Computed values

Task: estimate the B3LYP-D4/C-PCM with no outer waters result for aqueous [Cu(NH3)5]²⁺ (square pyramidal, doublet).
Answer: shortest bond length from Cu to ammonia 2.066 Å and longest bond length from Cu to ammonia 2.256 Å